{"compound": "hexagonal Ga3MnY2", "space_group": "P6_3/mmc, hexagonal", "system": "Cu(Mn) center, 25% Cu-doped", "method": "r2SCAN meta-GGA", "near-Fermi-level density of states (DOS, window half-width ≈ 0.4 eV) [states/eV per atom]": 0.568, "spin polarisation near the Fermi level [%]": 2.29, "net spin magnetisation per cell [μ_B]": 9.644, "maximum local spin moment [μ_B]": 3.800}